Simulation summary

Formula, Space group, System, Theory, Remark, Result
scandium trialuminide, "Pm-3m, No. 221", "Ti on Sc's site at the antiphase boundary on (111), R = 1/2[1-10]", RPBE on r2SCAN geometries, not checked against measurements; the reference site may not be converged, "ΔE_seg (site adjacent to the fault plane, nearest position, negative = segregation favored) -0.221 eV"
amorphous In-Ga-Zn oxide (In:Ga:Zn = 2:3:1), -, "O atom (bonded to 1 In and 3 Ga; 3.71 Å from the defect) at interstitial H (charge -1; as H on metal; nearest metals Zn at 1.6 Å, Ga at 2.6 Å, Ga at 2.7 Å, Ga at 3.1 Å and Ga at 3.1 Å)", LAK on r2SCAN geometries, "such values missed their lab check; a learned potential made the glass; usually not the lowest form at this charge; the sign means little, as η is near 1", C_Q(¹⁷O) 2.66 MHz
aqueous-phase scission of the silicon–germanium bond in Si(GeH3)(OH)2-GeH3 (a molecular model for SiGe) by the F⁻ ion, -, "plus 3 explicit H2O, etchant conc. 1 M, proceeding associatively", DLPNO-CCSD(T)/CBS//B3LYP-D4 plus ωB97M-V/SMD solvation, this method missed its lab check; the change with temperature is unreliable; ωB97M-V's barriers for Ge and SiGe are far above those from measured etch rates, per-bond log10 TST rate (rate in s⁻¹) for 1 M etchant at T = 80 °C 3.8
"(100)-oriented Si0.5Ge0.5 (2×1 reconstruction, starting termination of one H per dimer atom, subsequent HCl uptake of 2.4 nm⁻²)", -, "recoil ejection of GeH2 from the surface, surface-normal impulse toward the vacuum on all of GeH2, linked to the slab by 2 Ge–Ge bonds, its Ge located 3.11 Å below the uppermost atom, 1.22 nm² cell at 0 K", r2SCAN, Bader's method divides the host's own bonds unreliably, q_Bader of the kicked Ge (before the kick) 0.57 e; mean Bader charge on the bonded Ge neighbors before the kick -0.01 e
one N atom replacing one O atom in amorphous In-Zn oxide (In:Zn atomic ratio 1:3), -, "O site originally coordinated by three Zn at 1.95, 1.98 and 2.01 Å and one In at 2.22 Å", DD-PBE0, "a learned potential made the glass; not checked against measurements, and a related check on crystals missed; a single hole may be bound too weakly; one site in one model", effective correlation energy U_eff -0.18 eV
wurtzite zinc(II) oxide, "P63mc, No. 186", "Cu at the Zn position, charge 0, spin 1/2, about Cs symmetry, nucleus: Cu with 4 O at 1.89 to 2.01 Å, part of the defect and with the most spin", PBEsol on HSE06 geometries, "transition-metal guests' couplings missed their lab check; not a gapped ground state in this method; its structure isn't quite that of the measured centre; the orbital term is left out, and may be large", dipolar ⁶³Cu hyperfine coupling A_dip (A∥ = A_iso + 2A_dip) 184 MHz
amorphous Al2O3 with 7.2 OH per nm², -, "reaction O-H* + MoCl5 → O-MoCl4* + HCl at a full inhibitor layer of ethanethiol (bound by EtSH + OH* → C2H5S* + H2O; 4.5 per nm²), 1.11 nm² cell, gas at 10 Pa", transition-state theory on optB88-vdW//r2SCAN+rVV10, not checked against measurements; an unconfirmed saddle; one patch of a glass that a learned potential made; the slab has a lower form; with estimated vibrations, "log10 of the net rate per site in s⁻¹ at 250 °C, for this reaction in the absence of competing ones -12.0; log10 of the net rate per site in s⁻¹ at 400 °C, for this reaction in the absence of competing ones -9.8; log10 of the net rate per site in s⁻¹ at 550 °C, for this reaction in the absence of competing ones -8.5"
ScAl7N8, "Cm, No. 8", "C interstitial, ordered alloy", r2SCAN with HSE06 band edges, a lower state may be missing; the host's gap may be too narrow, trap level E_t − E_v (+/2+) 2.19 eV; trap depth E_c − E_t (+/2+) 3.15 eV; trap level E_t − E_v (0/+) 2.78 eV; trap depth E_c − E_t (0/+) 2.56 eV; trap level E_t − E_v (-/0) 3.57 eV; trap depth E_c − E_t (-/0) 1.77 eV
bare Mo(110), -, "C atom (in CO; bonded to O, and to 3 Mo of the surface) of reacted tricarbonyl(2,3-dimethylbutadiene)ruthenium (split into C8H10O2Ru (on Mo) and CO (on Mo)), coverage 0.89 per nm²", r2SCAN ΔSCF on r2SCAN+rVV10 geometries, "its lab check passed, but had no case like this; other products may be lower", Fermi-referenced C 1s XPS binding energy calibrated to a single measured peak 284.84 eV
reaction AlH2(acac)* → AlH(acac)* + H* on Al/Ir-terminated IrAl(110), -, acac: acetylacetonate, optB88-vdW//rev-vdW-DF2, the same calculation in rev-vdW-DF2 missed its lab check, apparent activation energy relative to the gas-phase reactant -3.35 eV
Me2S2 adsorbed on bare Cu(111), -, molecularly adsorbed at 1.14 per nm², vdW-DF2, "at best metastable, as a reacted form is lower in r2SCAN+rVV10", "min. d(S–Cu), adsorbate S to surface Cu 2.61 Å"
amorphous InGaZnO4, -, "O atom (bonded to 2 In, 1 Ga and 1 Zn at 1.81 to 2.30 Å), defect-free, quenched sample 8", LAK on r2SCAN geometries, "such values missed their lab check; a learned potential made the glass; the sign means little, as η is near 1", C_Q(¹⁷O) -2.97 MHz
Mo2RuB2, "Pnnm, No. 58", "DFT-r2SCAN optimised structure, c_0 < a_0 < b_0", r2SCAN + SOC, -, "ρλ along the a axis at constant λ 22.4 ×10⁻¹⁶ Ω m²; product of bulk resistivity and electron mean free path for current along b, with constant mean free path 12.8 ×10⁻¹⁶ Ω m²; (ρ₀λ)_c, constant mean free path 9.00 ×10⁻¹⁶ Ω m²; ρ·λ (constant-MFP model, with ρ taken as 3/Tr σ) 12.8 ×10⁻¹⁶ Ω m²"
(-111) face of bare monoclinic ZrO2, -, "ordered monolayer of the thiol C11H24S (R-SH → RS* + H*, R = undecyl, H* on a surface anion), 4.51 molecules/nm², 2 per cell", rev-vdW-DF2, "this kind of calculation missed its lab check; such changes were mostly too negative; protons moved, so the layer isn't quite the equation's product", "ΔWF upon coating (vacuum-level offset, band bending not included) -0.67 eV"
alpha-quartz silicon dioxide, -, "pair made of a Li interstitial and C at the Si position, defect charge of +1", r2SCAN, -, 2-atom average of the O net atomic charge (Bader) at 1.2 Å from the defect center -1.40 e; 2-atom average of the O net atomic charge (Bader) at 2.3 Å from the defect center -1.40 e; 2-atom average of the Si net atomic charge (Bader) at 2.8 Å from the defect center 3.23 e; 3-atom average of the O net atomic charge (Bader) at 3.1 Å from the defect center -1.63 e; 4-atom average of the Si net atomic charge (Bader) at 3.6 Å from the defect center 3.23 e; net atomic charge from Bader analysis for one Si atom 3.9 Å from the center of the defect 3.23 e
SiI3CH2CHCH2* → CH2CHCH2* + SiI3* over the Si-terminated (011) facet of IrSi (b < a < c), -, -, rev-vdW-DF2, this method missed its lab check, "intrinsic activation energy of the surface step, from the adsorbed reactant 0.80 eV; apparent activation energy relative to the gas-phase reactant -0.80 eV"
reaction Ir(C2H4)(acac)* → Ir(acac)* + C2H4* on Ir(211), -, acac: acetylacetonate, rev-vdW-DF2, DFT didn't follow the whole path, "breaking Ir-C bond distance at the TS 2.34 Å; imaginary frequency of the transition state (magnitude, rigid slab) 152 1/cm; Bader charge on the adsorbate in the transition state (net) -0.44 e; ZPVE correction to the forward barrier height -0.05 eV"
amorphous Si3N4 with NH2 and NH (rearranged configuration), -, "recoil ejection of H from the surface, PKA: outermost H with 1 H–N bond to the surface, E_PKA = 5.724 eV, direction: outward normal, cell: 1.16 nm², temperature: 0 K, one trajectory", r2SCAN molecular dynamics, a learned potential made the glass, strongest attractive force pulling the hydrogen atom back towards the surface 5.45 eV/Å; vertical rise Δz of H at maximum force 0.53 Å; ejection angle from the surface normal as the H clears the surface 45 deg; kinetic energy of the outgoing hydrogen atom transverse to the surface normal as it comes free 0.21 eV; kinetic energy E_k of the slab as the hydrogen atom comes free of the surface 0.24 eV; maximum substrate atom displacement at the moment of H escape 0.74 Å
tetragonal (P42/nmc) Hf0.5Zr0.5O2 with Sc on 6.25% of the cation sites and compensating vacancies on 1.56% of the O sites, -, "clamped to the polar phase's (111) plane at 0% biaxial strain, in its own lowest orientation, one quasi-random Hf15Zr15Sc2O63 cell", r2SCAN+rVV10, -, average AIM (Bader) charge of Sc 2.13 e; average AIM (Bader) charge of Hf 2.73 e; average AIM (Bader) charge of Zr 2.70 e; average AIM (Bader) charge of O -1.36 e
ZrCd, "P4/nmm, No. 129", cell and coordinates from the r²SCAN meta-GGA, HSE06 + Boltzmann transport with a constant mean free path, the same calculation in r2SCAN missed its lab check, apparent charge-carrier density from the modulus of the mean Hall constant at 295 K 2.36 ×10²² cm⁻³; Hall mobility μ_H at 295 K per nanometer of mean free path 1.94 cm²/(V s)
rutile GeO2, P42/mnm, "interstitial F, in the growth that favours it most, with chemical potentials relative to the elements of -2.36 eV for F", r2SCAN with HSE06 band edges, a lower state may be missing; not checked against measurements, formation energy at the VBM for charge state +1 3.17 eV; formation energy at the VBM for charge state 0 5.69 eV; formation energy at the VBM for charge state -1 7.73 eV; formation energy for E_F in the middle of the band gap 5.05 eV
indium(III) nitride, "P63mc, No. 186", "Sn on N's site at the I1 stacking fault on (0001), defect charge of -1", PBEsol on r2SCAN geometries, not checked against measurements, "dopant segregation energy at the site closest to the fault plane, taken from the side of the polar fault with the lower dopant energy, negative values meaning segregation is favored -0.084 eV"
CoSi(100) slab with one Mo atom substituted at the Co site 0.9 Å below its Co/Si-terminated surface, -, -, BEEF-vdW on rescaled rev-vdW-DF2 geometries, the same calculation in rev-vdW-DF2 missed its lab check on pure metals, segregation energy ΔE_seg referenced to a like site 4.3 Å beneath the surface (negative values favour this site) -0.80 eV
C2H6 on the mixed cobalt/silicon-terminated CoSi2 (110) surface, -, -, RPBE//rev-vdW-DF2, the same calculation in rev-vdW-DF2 missed its lab check, E_ads (negative if bound) 0.13 eV; formation energy relative to CH4(g) and H2(g) 0.96 eV